{"formula": "polar orthorhombic (Pca21) Hf0.5Zr0.5O2 with Y on 6.25% of the cation sites and Ta on 6.25% of the cation sites", "case": "film orientation (001), biaxial strain +2%, alloy model: one Hf14Zr14Y2Ta2O64 SQS, domain state: single, tensor axes: 1 = long axis, 3 = P direction from the fluorite reference", "xc": "PBEsol", "remark": "not checked against measurements", "elastic stiffness C44 [GPa]": 79, "elastic stiffness C55 [GPa]": 65, "elastic stiffness C66 [GPa]": 99}
{"formula": "ZrO2 (polar orthorhombic Pca2₁) doped with Y on 6.25% of the cation sublattice and charge-balanced by vacancies on 1.56% of O sites", "case": "film orientation (111), biaxial strain +2%, alloy model: one Zr30Y2O63 SQS, domain state: single, tensor axes: 1 = long axis, 3 = P direction from the fluorite reference", "xc": "PBEsol", "remark": "not checked against measurements", "elastic stiffness C44 [GPa]": 69, "elastic stiffness C55 [GPa]": 49, "elastic stiffness C66 [GPa]": 84}